vdW-DF-C09 gives ordered Sc0.6In0.4N (R-3m) ([0001] axis strained uniaxially by -1%) a calculated bandgap of 0.68 eV.
DFT-PBE gives V2CN (P4/mmm) ((110) in-plane biaxial strain of -1.6%) a calculated bandgap of 0.00 eV.